- Ge2NiY (Cmcm, No. 63): r2SCAN ΔEf -0.74 eV/atom
- pyrite-type zinc disulfide: r2SCAN, of the electrons alone, at long wavelengths real part of the refractive index 2.746, n_max − n_min 0.000
- Ba3HfO9Sb2 (P3m1, No. 156): r2SCAN net magnetization 0.00 Bohr magnetons per atom
- tungsten(VI) dioxydibromide (Cc, No. 9): HSE06 calculated band-gap energy 2.06 eV